DFT results

We ran ωB97M-V//ωB97X-D3(BJ) (ωB97X-V for some structures) on the reaction NiCl2(g) + SiHCl3(g) → Ni(SiCl3)Cl(g) + HCl(g) (remark: not checked against measurements; the saddle lies below the separated products) and found that its activation enthalpy at 298 K (from separated reactants, singlet path) is 90.7 kJ/mol.
We ran PBEsol on r²SCAN geometries on Nb diffusion via vacancies in W2C (ditungsten carbide) (P-31m, no. 162) (substitutional on the W site, paired with V_W) (remark: not checked against measurements; activation energies built on it missed their lab check) and found that its migration barrier (in all three dimensions) is 3.14 eV and its top of the highest hop in which the guest moves (above the lowest guest-vacancy pair) is 3.09 eV.
When Ca on La's site next to interstitial H in rhombohedral LaAlO3 (R-3c) (in its lowest form at each charge) is calculated with HSEsol (remark: rough, as the host's stress is far from linear; the pair may not be bound; not checked against measurements), the pressure coefficient of the transition level's height above the valence band (0/-2) is 11 meV/GPa and the pressure coefficient of the transition level's depth below the conduction band (0/-2) is -22 meV/GPa.
When a P substitutional on Si complexed with an Al substitutional on Si in zircon-type hafnium silicate (charge -1, spin 1/2, about C1 symmetry, nucleus: Si with 4 O at 1.62 to 1.63 Å, 5.5 Å from the atom with the most spin) is calculated with DD-PBE0 on HSE06 geometries (remark: this charge is never the stable one), the net spin on the atom (in its Voronoi cell) is 0.001 electrons.
When a single Cr adatom on Ti(0001) is calculated with r²SCAN+rVV10 (remark: this method missed its lab check on metal adatoms), the adsorption energy from the free atom (negative if bound) is -2.904 eV.
We ran PBEsol + Landauer transport on Ti at the Σ9 (221)[1-10] symmetric tilt grain boundary in bcc W (substituting for W, 1.11 solute atoms per nm²) (remark: the same calculation in r2SCAN missed its lab check on pure metals' clean boundaries; may not be converged) and found that its specific resistance added to the clean boundary's is 0.040 fΩ m², its specific resistance is 1.72 fΩ m², its mean electron reflection probability is 61.2 % and its Landauer conductance per area is 0.3560 ×10¹⁵ S/m².
We ran DD-PBE0 on HSE06 geometries on a Zn substitutional on Y in cubic yttria (charge +2, spin 3/2, on the Y site with 6 O at a mean 2.28 Å, about C3 symmetry, nucleus: Zn with 3 O at 1.94 Å, part of the defect, 2.91 Å from the atom with the most spin) (remark: a lower, rearranged state exists; the ground state is unsure) and found that its quadrupole coupling eQVzz/h of ⁶⁷Zn is 60.4 MHz and its net spin on the atom (in its Voronoi cell) is -0.005 electrons.
When the reaction B(C2H5)3(g) + H* → B(C2H5)2* + C2H6(g) (exchange with a surface group; the molecule's C atom bonds to the surface group's H atom, and the rest of the molecule stays on the surface) at a surface In atom on hydrogen-covered InN(0001) (fractional H surface coverage 0.75, slab supercell with 1.30 nm² surface area per side) is calculated with rev-vdW-DF2//r²SCAN+rVV10 (remark: not checked against measurements), the adsorption energy before reaction (negative if bound) is -0.59 eV, the reaction energy (from the separated reactants to the separated products) is -0.24 eV, the reaction energy (from the separated reactants to the adsorbed products, before desorption) is -0.40 eV and the desorption energy of the gaseous product is 0.17 eV.
When TS1 for Ge–O bond cleavage in Ge(SiH3)3-OH (SiGe cluster model) by aqueous HF2⁻ (3 further explicit waters, etchant at 1 mol/L, associative path; at this point: Ge-F forms and 2 H transfers) is calculated with ωB97M-V/SMD//B3LYP-D4, the Ge-O Wiberg bond order (bond to the leaving group) is 0.43, the intrinsic atomic orbital charge on the central Ge is 0.32 e, the intrinsic atomic orbital charge on the leaving O is -0.77 e and the Ge-F Wiberg bond order (forming bond) is 0.24.
When the etch step Cl(g) → Cl (on the site's own Si), with the surface's Ge-Si parted (the first reaction of Cl• near the Si-Si back bond of (*Ge)(*Si)SiCl2; once the site has reacted with 1 Cl2; Ge in place of one of the site's Si neighbours) on Si(100)-2×1 with the dangling bond of every dimer atom saturated by one Cl (A_cell = 1.18 nm²) is calculated with rev-vdW-DF2//r²SCAN+rVV10 (remark: r2SCAN+rVV10 missed its lab check on barriers; another bond may react more easily; includes the strain of a crowded layer; semilocal DFT tends to lower or remove radicals' barriers; without the halogen atom's spin-orbit coupling), the transition-state energy (relative to the separated reactants) is -0.56 eV.
When the band of the Ru-F stretch of F bonded to Ru and W (mixed with the Ru-W stretch of W bonded to four F and three Ru; one mode per cell) at the reacting site before the step WF4* → WF3* + F* (earlier: WF6 dissociates at its bond to F, then the fragment gives F to the face) on bare Ru(0001) surface (1.0 nm² per periodic cell) is calculated with rev-vdW-DF2 (remark: such values missed their lab check in r2SCAN+rVV10), the harmonic wavenumber is 287 cm-1.
We ran transition-state theory on r²SCAN+rVV10 on the reaction O-H* + O-AlMe2* → (O)2AlMe* + CH4 (later ligand exchange; following O-H* + AlMe3 → O-AlMe2* + CH4; the grafted Al is bonded to two O and one OH of the surface) on hydroxylated monoclinic HfO2(001), with 7.6 bridging OH per nm² (1.06 nm² cell) (remark: this method missed its lab check on barriers) and found that its log10 of the rate constant of crossing the barrier in s⁻¹ (100 °C) is 5.0, its log10 of the rate constant of crossing the barrier in s⁻¹ (200 °C) is 6.7, its log10 of the rate constant of crossing the barrier in s⁻¹ (300 °C) is 7.7 and its log10 of the rate constant of crossing the barrier in s⁻¹ (400 °C) is 8.5.
When Te on Ge's site in diamond-cubic Ge (Fd-3m) (neutral) is calculated with r2SCAN, the displacement of Te from the lattice site is 0.00 Å.
When an extra In atom in densified amorphous SiO2 (Fermi level at mid-gap) is calculated with r²SCAN+rVV10 on r²SCAN geometries (remark: not checked against measurements; the glass is a bond-switching model), the most stable charge state is 1 e.
We ran PBE0-D4//rev-vdW-DF2 on gaseous RhF5 in the saturated vapor over solid Rh4F20 (molecular crystal, space group P21/c, 2 formula units per primitive cell) (remark: the same calculation in rev-vdW-DF2 missed its lab check on differences between like compounds; melting and decomposition are ignored; the crystal's vibrations may need more k-points; a free molecule has an imaginary mode; a free molecule's electronic state is unsure) and found that its mole fraction (at the temperature where the vapor pressure is 1 Torr) is 5.5e-11.
We ran rev-vdW-DF2 on an adlayer of CH2CHCH2 on Al-terminated Ni2Al3(10-11) (1.21 nm² cell) and found that its work function (3.3 per nm²) is 3.91 eV, its mean Bader charge per adsorbate (3.3 per nm²) is -1.41 e, its work function (4.1 per nm²) is 4.02 eV, its mean Bader charge per adsorbate (4.1 per nm²) is -1.49 e, its work function (5.0 per nm²) is 4.31 eV and its mean Bader charge per adsorbate (5.0 per nm²) is -1.14 e.
We ran ωB97X-D3(BJ) on gaseous Cu(nacnac)(PF3)⁻ (doublet, anion of: (N,N'-dimethyl-2,4-pentanediiminato)(trifluorophosphine)copper) and found that its zero-point energy is 5.492 eV.
When an O vacancy near the interface of Al2O3 on As-terminated GaAs(001) (4.0 Å into the amorphous Al2O3 from interface 1, the upper As-terminated (001) face of GaAs against Al2O3, at a site bonded to 3 Al) is calculated with HISS (remark: one site in one model; not converged with the cell's size; a lower structure may be missing; the same calculation in HSE06 missed its lab check), the transition level above valence band of GaAs (+2/0) is 0.24 eV.
We ran r2SCAN on interstitial C near the interface of SiO2 on the polar faces of 4H-SiC (model 3) (5.0 Å into the amorphous SiO2 from interface 2, the C face, (000-1), of 4H-SiC against SiO2, bonded to 1 O + 1 Si at charge +2, bonded to 1 O + 2 Si at charge -2) (remark: one site in one model; includes a wider rearrangement of the stack; not converged with the cell's size; the same calculation in HSE06 missed its lab check) and found that its effective correlation energy U (charge +1) is -0.27 eV.
We ran HSE06 on V_O–H complex near the a-La2O3/a-SiO2 interface (6.1 Å from interface 1 on the amorphous La2O3 side) (remark: one site in one model; the passivant doesn't stay bonded at the defect; its depth differs with its charge) and found that its net spin moment (charge state +3) is 0.00 μB, its length of the H atom's shortest bond, to O (charge state +3) is 0.983 Å and its intrinsic atomic orbital (IAO) charge of the H atom (charge state +3) is 0.35 e.
We ran r²SCAN+rVV10 on a free-standing (101) film of 5 cation layers cut from tetragonal (P42/nmc) Hf0.5Zr0.5O2 (indexed on a 3.6 × 3.6 × 5.2 Å cell, Hf and Zr in alternate planes, with 1 HCl taken up on each face per 45 Å² cell) (remark: not checked against measurements; the bare film is only metastable; sensitive to the arrangement of H) and found that its change in ionisation energy from the bare film (from the bulk band edge, mean of both faces) is 0.50 eV.
We ran PBEsol on a free-standing 0.4 nm thick (111) film of Ni (Fm-3m) (2 atomic layers) and found that its relaxed interlayer spacing (layers 1 and 2 from the top) is 1.944 Å.
We ran HSE06 on a Mo substitutional on Ga in α-gallium nitride (charge +1, spin 1, about C3v symmetry, nucleus: N with 4 Ga at 1.94 to 1.95 Å, 4.98 Å from the atom with the most spin, mean of 3 alike) and found that its isotropic ¹⁴N hyperfine coupling a is 0.65 MHz, its axial ¹⁴N hyperfine coupling b (A∥ = a + 2b) is 0.11 MHz, its quadrupole coupling eQVzz/h of ¹⁴N is 0.17 MHz, its field-gradient asymmetry η is 0.18, its net spin on the atom (in its Voronoi cell) is 0.003 electrons and its net p spin on the atom (in its PAW sphere) is 0.002 electrons.
We ran HSE06 on a Pt substitutional on Al in alpha-aluminum oxide (R-3c, no. 167) (charge -1, spin 1, about C3 symmetry, nucleus: O with 3 Al at 1.81 to 1.95 Å and 1 Pt at 2.22 Å, 2.22 Å from the atom with the most spin, mean of 3 alike) and found that its principal ¹⁷O hyperfine value (smallest in size) is -30.5 MHz, its principal ¹⁷O hyperfine value (middle in size) is -30.6 MHz, its principal ¹⁷O hyperfine value (largest in size) is -58.3 MHz and its core-polarization part of the isotropic ¹⁷O hyperfine coupling is 6.87 MHz.